formula & symmetry & case & method & remark & electron band mass [m_0] \\
\hline
tetragonal BaPbHfSnO6 & #99 & 1/1 superlattice & r2SCAN meta-GGA & - & 0.43 \\
Sn2Ge2Se2TeS & Pm & 1 + 1 superlattice & rVV10 & doubtful & 0.27 \\
monoclinic ordered Mg0.5Zn0.5PbTe2 & #8 & - & DFT (PBE) & - & 0.20 \\
Cs2Ca2Br3Cl3 & P-6m2 & 1 + 1 superlattice & BLYP & - & 0.61 \\
cubic AlLaO3 & - & - & PBEsol+D3(BJ) & - & 0.51 \\
tetragonal ordered In0.5Ga0.5P0.5As0.5 & #115 & 2/2 superlattice & r2SCAN meta-GGA & - & 0.06 \\
monoclinic Ba2F2BrCl & #11 & 2/2 superlattice & DFT (PBEsol) & - & 0.53 \\
tetragonal ordered ZnSe0.5Te0.5 & #115 & - & PBE+D3(BJ) & - & 0.08 \\